With LDA, we obtain for CaRh3Sn2 (P6mm) a density of electronic states g(E) within roughly 0.4 eV on either side of the Fermi level of 0.531 states/eV per atom.